[r2SCAN+rVV10] clean Co(0001), Si atom (in H5NSi3; bonded to 2 H and N, and to 3 Co of the surface; one of 2 alike) of reacted trisilylamine (split into H8NSi3 (on Co) and H (on Co)), surface coverage 1.19 nm⁻² (remark: other products may be lower): d_min(Si–H) = 1.48 Å, Si-H bond length (max) = 1.60 Å, internuclear distance of the silicon-nitrogen bond = 1.78 Å, minimum adsorbate–substrate bond length d(Si–Co) = 2.27 Å, d_max(Si–Co) to the surface = 2.51 Å, height z (z = 0 at the top heavy atom of the adsorbate-free surface) = 1.9 Å
[HSE06 on r2SCAN geometries] amorphous InGaZnO4 (a-InGaZnO4), O atom (bonded to 3 In and 1 Ga; 2.95 Å from the defect) at interstitial H (charge +1; as a hydroxyl; nearest metals Ga at 2.5 Å, Zn at 2.5 Å, Zn at 2.7 Å, Ga at 2.8 Å and Ga at 3.0 Å) (remark: such values missed their lab check; a learned potential made the glass; includes a lasting rearrangement of the glass): ¹⁷O C_Q = -2.29 MHz
[scalar-relativistic CCSD(T)] an isolated pair of neutral Fe and Rh atoms, lowest electronic state found, head-on collision, by centre-of-mass energy (remark: not checked against measurements): distance of closest approach at 30 eV = 1.240 Å, distance of closest approach at 100 eV = 1.013 Å, distance of closest approach at 300 eV = 0.804 Å, distance of closest approach at 1000 eV = 0.601 Å, distance of closest approach at 3000 eV = 0.424 Å
[LAK on r2SCAN geometries] amorphous In2O3 (a-In2O3), O atom (bonded to 3 In; 3.56 Å from the defect) at an O vacancy (charge +2; the missing O was bonded to 3 In; nearest metals In at 2.2 Å, In at 2.6 Å, In at 2.7 Å, In at 3.4 Å and In at 3.7 Å) (remark: such values missed their lab check; a learned potential made the glass; includes a lasting rearrangement of the glass): ¹⁷O C_Q = 4.44 MHz